Sc2S (P-3m1), cell parameters taken from Sc2Se | MS-PBEl | density of states within about 0.2 eV of the Fermi energy: 1.148 states/eV per atom | ⟨v_F⟩: 2.370 10⁵ m/s
KNaS (P4/nmm) | r²SCAN | average electron effective mass: 0.34 mₑ
GeVCSn (Cc), pressurized to 5 GPa | GGA-PBEsol | calculated electronic band gap: 0.00 eV
LaPtIn3 (I4mm), +2% biaxial strain in the (001) plane, other dimensions held | PET-OMAD-S (machine-learned potential) (remark: doubtful: it relaxed to a cell whose proportions differ from the given one's by over 8%; without LO-TO splitting) | highest optical phonon frequency at Γ: 176 1/cm
ordered Mg0.5Zn0.5O (Pmmn) | HSE | calculated electronic band gap: 4.19 eV; vs experiment: Mg0.5Zn0.5O (alloy): band gap = 4.5 eV (film, metastable solid solution)
Ca3SeSi2C (Cmmm) | HISS | cell volume per atom: 27.8 Å^3/atom
Hf2Sn (I4/mcm) | r²SCAN | calculated electronic band gap: 0.00 eV
NbMoSe2Te2 (P3m1) | optB88-vdW+SOC | magnetization M: 0.01 Bohr magnetons per atom